Calculated properties

We ran HSE06 on r2SCAN geometries on interstitial K at the 30° Shockley partial in Si (Fd-3m) (Burgers vector 1/6⟨112⟩, line along ⟨110⟩, glide plane (111), core structure: glide set, with its core atoms paired along the line, one defect per 15.4 Å of line) (remark: the same calculation in r2SCAN missed its lab check) and found that its binding energy to the dislocation (positive if they attract, charge +1) is 3.73 eV.